Computed values

α-alumina [R-3c], (N(O)–N(O)) defect complex, lowest-energy configuration for each charge state / DFT-r2SCAN (remark: not checked against measurements) / (2+/+) charge transition level above the VBM: 1.33 eV / dε(+2/+1)/dP, referenced to the VBM: -17 meV/GPa / linear pressure coefficient of E_CBM − ε(+2/+1): 66 meV/GPa